| Formula | Symmetry | Case | Method | Remark | Result |
|---|---|---|---|---|---|
| KTlCl2 | R3m | - | DFT (PBEsol) | - | electron band mass 0.44 m_0 |
| monoclinic Y2Sc3SiTe5 | C2/m | - | BEEF-vdW | - | average DOS within approximately ±0.4 eV of the Fermi level 0.319 states/eV per atom |
| HgZn2S2Se | P3m1 | (11-20) surface, 4.0 Å film | DFT (PBEsol) | - | E_vac − E_VBM 5.84 eV |
| Sr2Ir3PtGa4 | P-4m2 | neutral Pt interstitial, 30-atom cell, from the pure elements | TM | doubtful: it includes the strain energy of another functional's geometry | E_form 1.55 eV |
| tetragonal ZrAg2(100) | I4/mmm | slab thickness = 8.8 Å | DFT (PBEsol) | - | average DOS within approximately ±0.2 eV of the Fermi level 0.759 states/eV per atom |
| orthorhombic La3CeCo2Ni2N2 | Fmmm | - | DFT (PBEsol) | doubtful: the cell and its end members may not have kept one structure | ΔH_mix relative to La2CoNiN (P4/mmm) and Ce2CoNiN (P4/mmm) 15.44 meV per atom |
| tetragonal Cu2HgSiS4 | I-42m | - | MACE-MPA-0 (machine-learned potential) | without LO-TO splitting | highest phonon wavenumber at q = 0 (without LO–TO splitting) 460 1/cm |
| monoclinic Hg3Zn5S8 | Pm | neutral S-site vacancy (V_S) (site 7 of 8), 32-atom supercell, elemental reference states | r2SCAN meta-GGA | - | E_form 2.30 eV |
| wadsleyite (Mg2SiO4) | Imma | Mn substitutional on Si (Mn_Si), site fraction 1/8 | HSE06 hybrid DFT | - | a 5.709 angstrom; lattice parameter b 11.54 angstrom; unit-cell parameter c 8.249 angstrom; average distance from the impurity site to the 4 nearest atoms 1.778 angstrom; relative change in volume per atom 1.025 % |
| monoclinic Nb2WSi4Ge2 | C2 | - | PET-OMAD-S (machine-learned potential) | - | volume 14.5 A^3/atom |
| monoclinic Zr4Mo4CN7 | Pm | neutral N-site vacancy (V_N) (site 1 of 7), 32-atom supercell, elemental reference states | DFT (PBEsol) | - | E_form 3.05 eV |
| triclinic Cd5Zn2STe6 | P1 | As substitutional on Te (As_Te) (site 6 of 6), site fraction 1/12 | HSE06 hybrid DFT | - | calculated widest DOS gap near the Fermi level EF 1.453 eV; calculated ε(lowest unoccupied) − ε(highest occupied) 0.000 eV |